Calculated properties

Calculations on Zn₂GeSiN₄ (I-42m, no. 121) with TASK yield a mean electron effective mass of 0.27 electron masses. With r²SCAN+SOC, we obtain for Li2BaCrO4 (I-42m) (spins parallel) a net magnetic moment of 0.25 μB per atom. Calculations on CeAsSb (P4/nmm, no. 129) with DFT (r2SCAN) yield a formation energy of -1.08 eV per atom. Calculations on Cu₂HfSe₃ (C2/m, no. 12) with DFT (r2SCAN) yield a computed smallest direct gap of 0.824 eV.